DFT results

Calculations on S-doped BAs (F-43m, 5.7×10²⁰ cm⁻³, 1.56% of As sites substituted) (periodically repeated neutral dopants, lattice constants fixed at the undoped r2SCAN values, no SOC) with TASK on r2SCAN geometries (remark: not checked against measurements) yield a host-core-aligned shift of the valence band maximum (VBM) with doping of -0.045 eV, a VBM spectral weight of 99 %, a S character of the VBM of 0.5 %, a change in CBM energy due to doping, with the host atom cores as reference of -0.079 eV, a band-unfolding weight of the CBM state of 96 % and a proportion of the CBM wavefunction residing on S of 4.4 %. With HSE06 on r2SCAN geometries, we obtain for rhombohedral InGaZnO4 (R3m) with Se substituting for 11.1% of the Ga (1.4×10²¹ dopants per cm³) (host crystal with unmixed Ga and Zn layers at its undoped r2SCAN lattice constants, regularly spaced neutral dopants on sites with mirror symmetry only, without spin-orbit effects) (remark: not checked against measurements; another form is close in energy, and other methods may prefer it) a host-core-aligned shift of the valence band maximum (VBM) with doping of -0.002 eV, a VBM spectral weight of 72 %, a Se character of the VBM of 0.2 %, an energy of the minority-spin valence band edge relative to the majority-spin edge of 0.018 eV, a change in CBM energy due to doping, with the host atom cores as reference of 0.356 eV and a band-unfolding weight of the CBM state of 80 %. Calculations on C-doped BP (F-43m, 6.7×10²⁰ cm⁻³, 1.56% of B sites substituted) (periodically repeated neutral dopants, lattice constants fixed at the undoped r2SCAN values, no SOC) with HSE06 on r2SCAN geometries (remark: not checked against measurements) yield a host-core-aligned shift of the valence band maximum (VBM) with doping of -0.034 eV, a VBM spectral weight of 99 %, a C character of the VBM of 0.4 %, a change in CBM energy due to doping, with the host atom cores as reference of -0.119 eV, a band-unfolding weight of the CBM state of 82 % and a proportion of the CBM wavefunction residing on C of 3.5 %. With r2SCAN, we obtain for AlAs (F-43m) with Ge on 3.12% of the As sites (6.8×10²⁰ cm⁻³) (periodic array of neutral dopants, at the undoped r2SCAN lattice, no spin-orbit coupling) (remark: not checked against measurements) a host-core-aligned shift of the valence band maximum (VBM) with doping of 0.186 eV, a VBM spectral weight of 81 %, a Ge character of the VBM of 15 %, a change in CBM energy due to doping, with the host atom cores as reference of 0.042 eV, a band-unfolding weight of the CBM state of 99 % and a proportion of the CBM wavefunction residing on Ge of 1.0 %. With LAK on r2SCAN geometries, we obtain for the P-4m2 phase of GaAlAs2 with tellurium substituted for 1.56% of its arsenic atoms (3.4×10²⁰ dopants per cm³) (ordered alloy, periodically repeated neutral dopants, lattice constants fixed at the undoped r2SCAN values, no SOC) (remark: not checked against measurements) a host-core-aligned shift of the valence band maximum (VBM) with doping of -0.025 eV, a VBM spectral weight of 99 %, a Te character of the VBM of 1.1 %, a change in CBM energy due to doping, with the host atom cores as reference of -0.029 eV, a band-unfolding weight of the CBM state of 99 % and a proportion of the CBM wavefunction residing on Te of 1.1 %. Calculations on Ce-doped MgZnO2 (Pmc2₁), 12.5% Ce_Mg, 2.6×10²¹ cm⁻³ (ordered alloy, periodically repeated neutral dopants, lattice constants fixed at the undoped r2SCAN values, no SOC) with TASK on r2SCAN geometries (remark: not checked against measurements) yield a host-core-aligned shift of the valence band maximum (VBM) with doping of -0.102 eV, a VBM spectral weight of 86 %, a Ce character of the VBM of 0.4 %, an energy of the minority-spin valence band edge relative to the majority-spin edge of -0.002 eV, a change in CBM energy due to doping, with the host atom cores as reference of -0.154 eV and a band-unfolding weight of the CBM state of 87 %. Calculations on BN in the cubic F-43m structure with 1.56% of the B atoms replaced by Si (1.3×10²¹ cm⁻³) (periodically repeated neutral dopants, lattice constants fixed at the undoped r2SCAN values, no SOC) with TASK on r2SCAN geometries (remark: not checked against measurements) yield a host-core-aligned shift of the valence band maximum (VBM) with doping of -0.048 eV, a VBM spectral weight of 99 %, a Si character of the VBM of 0.2 %, a change in CBM energy due to doping, with the host atom cores as reference of -0.191 eV, a band-unfolding weight of the CBM state of 98 % and a proportion of the CBM wavefunction residing on Si of 5.7 %. With LAK on r2SCAN+rVV10 geometries, we obtain for 2H-stacked MoS2 (P63/mmc) in which iodine substitutes for 2.08% of the sulfur atoms (impurity density 7.7×10²⁰ cm⁻³) (neutral dopants periodically arranged in the layered bulk, cell fixed to the undoped r2SCAN+rVV10 one, spin-orbit interaction omitted) (remark: not checked against measurements; its carriers are neither clearly free nor bound) a host-core-aligned shift of the valence band maximum (VBM) with doping of -0.013 eV, a VBM spectral weight of 98 %, an I character of the VBM of 0.2 %, an energy of the minority-spin valence band edge relative to the majority-spin edge of 0.034 eV, a change in CBM energy due to doping, with the host atom cores as reference of -0.080 eV and a band-unfolding weight of the CBM state of 87 %. With LAK on r2SCAN geometries, we obtain for diamond (Fd-3m) with Bi on 3.12% of the C sites (5.5×10²¹ cm⁻³) (periodic array of neutral dopants, at the undoped r2SCAN lattice, no spin-orbit coupling) (remark: not checked against measurements; its carriers are neither clearly free nor bound) a host-core-aligned shift of the valence band maximum (VBM) with doping of 0.635 eV, a VBM spectral weight of 63 % and a Bi character of the VBM of 16 %. With LAK on r2SCAN geometries, we obtain for 4H-SiC (P63mc) doped with 7.6×10²⁰ cm⁻³ S (1.56% of the C sublattice) (periodic dopant array (neutral), hexagonal site, first shell 4 Si, lattice not relaxed for doping (undoped r2SCAN), Cs point group at the site, without SOC) (remark: not checked against measurements; another form is close in energy, and other methods may prefer it) a host-core-aligned shift of the valence band maximum (VBM) with doping of -0.025 eV, a VBM spectral weight of 96 %, a S character of the VBM of 1.3 %, a change in CBM energy due to doping, with the host atom cores as reference of -0.051 eV, a band-unfolding weight of the CBM state of 74 % and a proportion of the CBM wavefunction residing on S of 2.1 %. Calculations on Fd-3m diamond containing 2.8×10²¹ cm⁻³ of substitutional Bi (1.56% of all C sites) (periodically repeated neutral dopants, lattice constants fixed at the undoped r2SCAN values, no SOC) with HSE06 on r2SCAN geometries (remark: not checked against measurements) yield a host-core-aligned shift of the valence band maximum (VBM) with doping of 0.301 eV, a VBM spectral weight of 75 %, a Bi character of the VBM of 10 %, a change in CBM energy due to doping, with the host atom cores as reference of -0.293 eV, a band-unfolding weight of the CBM state of 84 % and a proportion of the CBM wavefunction residing on Bi of 14 %. Calculations on Be-doped SiGe (F-43m, 3.7×10²⁰ cm⁻³, 1.56% of Si sites substituted) (ordered alloy, periodically repeated neutral dopants, lattice constants fixed at the undoped r2SCAN values, no SOC) with LAK on r2SCAN geometries (remark: not checked against measurements) yield a host-core-aligned shift of the valence band maximum (VBM) with doping of 0.128 eV, a VBM spectral weight of 91 %, a Be character of the VBM of 2.8 %, a change in CBM energy due to doping, with the host atom cores as reference of 0.048 eV, a band-unfolding weight of the CBM state of 99 % and a proportion of the CBM wavefunction residing on Be of 0.2 %.